{"formula": "Hf-site Zn near the a-HfO2/a-InGaZn4O7 interface", "case": "a-HfO2 side, 4.7 Å from interface 1, site with 7 O nearest neighbors", "xc": "HSE06", "remark": "one site in one model; its depth differs with its charge; this method missed its lab check", "0/-2 trap level above the valence band edge of amorphous InGaZn4O7 [eV]": 1.67, "depth of the (0/-2) defect level below the conduction band edge of amorphous InGaZn4O7 [eV]": 0.80, "0/-2 trap level above the valence band edge of amorphous HfO2 [eV]": 1.51, "depth of the (0/-2) defect level below the conduction band edge of amorphous HfO2 [eV]": 4.04}
{"formula": "V_O with H and F added, near the amorphous Al2O3/amorphous InGaZn4O7 interface", "case": "0.2 Å deep in a-Al2O3, measured from interface 1", "xc": "HSE06", "remark": "one site in one model; a metastable level; this method missed its lab check", "+1/0 trap level above the valence band edge of amorphous InGaZn4O7 [eV]": 0.93}